Computed values

amorphous HfO2 with 6.7×10¹⁴ OH/cm², trimethylindium adsorbed on a full inhibitor layer of butanethiol (bound by BuSH + OH* → C4H9S* + H2O; 3.3 per nm²), 1.19 nm² supercell / transition-state theory on r2SCAN+rVV10 (remark: not checked against measurements; one patch of a glass that a learned potential made; with estimated vibrations) / Arrhenius activation energy of molecular desorption (250 °C): 0.94 eV / log10 of the prefactor of molecular desorption in s⁻¹ (250 °C): 19.0 / log10 of the rate constant of molecular desorption in s⁻¹ (150 °C): 7.8 / log10 of the rate constant of molecular desorption in s⁻¹ (250 °C): 10.0 / log10 of the rate constant of molecular desorption in s⁻¹ (350 °C): 11.4